Calculated properties

Q: What does r²SCAN give for Cl at an interstitial site in trigonal tungsten hemicarbide (space group P-31m) (lowest-energy site, Cl coordinated by 8 C and 6 W, Cl from HCl with H₂ as by-product) (remark: not checked against measurements)?
A: The solution energy without ZPE correction is 6.25 eV and the zero-point-corrected energy of solution ΔE_sol is 6.25 eV.

Q: What does RPBE on r2SCAN geometries give for Ru incorporated on the Si sublattice in orthorhombic rhodium monosilicide (space group Pnma) (element-rich limits at μi = μi(pure element) or where a vacancy formation energy reaches zero, other compounds neglected) (remark: not checked against measurements)?
A: The defect formation energy of dissolved Ru, Rh-rich chemical potentials, bulk Ru reference is 2.13 eV and the defect formation energy of dissolved Ru, Si-rich chemical potentials, bulk Ru reference is 3.71 eV.

Task: estimate the HSE06 on r2SCAN geometries result for an extra Fe atom in fluorosilicate glass (SiOF) with 7% F (charge +2, Fermi level at mid-gap, mean over cells' lowest sites) (remark: not checked against measurements; the glass is a bond-switching model).
Answer: formation energy with μ_Fe set to the energy of an isolated Fe atom -1.12 eV

Task: estimate the optB86b-vdW on r2SCAN geometries result for Be incorporated on the B sublattice in hexagonal hafnium diboride (space group P6/mmm) (element-rich limits at μi = μi(pure element) or where a vacancy formation energy reaches zero, other compounds neglected) (remark: not checked against measurements; may not be converged with the cell's size).
Answer: defect formation energy of dissolved Be, Hf-rich chemical potentials, bulk Be reference -0.82 eV and defect formation energy of dissolved Be, B-rich chemical potentials, bulk Be reference 0.75 eV

Q: What does HSE06 on r2SCAN geometries give for an added Rh atom in a-Ta₂O₅ (in the 0 charge state, mean over the most stable site of each cell) (remark: not checked against measurements; a learned potential made the glass)?
A: The formation energy with μ_Rh set to the energy of an isolated Rh atom is -2.23 eV.

Task: estimate the RPBE on rescaled r2SCAN geometries result for Ar at an interstitial site in cubic titanium(IV) carbide (space group Fm-3m) (minimum-energy configuration, Ar dissolved from the elemental gas) (remark: not checked against measurements; the lowest interstitial has a host atom off its site, which may take a high barrier to reach).
Answer: solution energy without ZPE correction 9.38 eV and solution energy including r2SCAN zero-point energy 9.43 eV

Task: estimate the RPBE on r2SCAN geometries result for interstitial Li in W (space group Pm-3n) (remark: not checked against measurements).
Answer: solution energy of Li relative to bulk Li 5.24 eV

Task: estimate the PBEsol on r2SCAN geometries result for La incorporated on the Hf sublattice in cubic hafnium(IV) carbide (space group Fm-3m) (element-rich limits at μi = μi(pure element) or where a vacancy formation energy reaches zero, other compounds neglected) (remark: not checked against measurements).
Answer: defect formation energy of dissolved La, Hf-rich chemical potentials, bulk La reference 4.29 eV and defect formation energy of dissolved La, C-rich chemical potentials, bulk La reference 3.07 eV